First-principles data

compound; space group; case; method; ionization potential [eV]
Cu2GaAlS4; I-4; (101) surface, ending in S over Ga, S and Al, from the bulk band edges; hybrid DFT (HSE06); 6.19